compound  system  functional  remark  result
HCOOH on amorphous Si3N4 (4.3 NH2 and 4.3 NH per nm²)  coverage 0.86 per nm², intact  r2SCAN+rVV10  one small patch, and a learned potential made the glass; the surface is metastable, as it has a lower form  closest H···N hydrogen-bonding contact, adsorbate O-H as donor 1.51 angstrom; largest change in O–H bond distance upon adsorption 0.094 angstrom; largest change in C–O bond distance upon adsorption -0.038 angstrom; largest change in C–H bond distance upon adsorption 0.011 angstrom
disilazane adsorbed on α-cristobalite SiO2(101) with 4.9 single silanols per nm²  coverage 0.61 per nm², intact  r2SCAN+rVV10  -  shortest hydrogen bond donated by surface O-H groups, H···N distance 1.77 angstrom; largest change in Si–N bond distance upon adsorption 0.026 angstrom
SiH3(NiPr2) on an amorphous Al2O3 film surface with [OH] = 7.2 nm⁻²  coverage 0.90 per nm², intact  r2SCAN+rVV10  one small patch, and a learned potential made the glass; the surface is metastable, as it has a lower form  shortest hydrogen bond donated by surface O-H groups, H···N distance 1.76 angstrom; largest change in Si–N bond distance upon adsorption 0.039 angstrom; largest change in C–N bond distance upon adsorption 0.028 angstrom; largest change in Si–H bond distance upon adsorption -0.013 angstrom
Si(nPr)(OMe)3 adsorbed on Si(100)-(2×1), with one OH and one H on each dimer, and every OH on the same side of the row  coverage 0.42 per nm², intact  r2SCAN+rVV10  -  shortest H···O hydrogen-bond distance (surface O-H donor) 1.72 angstrom; largest change in Si–O bond distance upon adsorption 0.019 angstrom; largest change in C–O bond distance upon adsorption 0.017 angstrom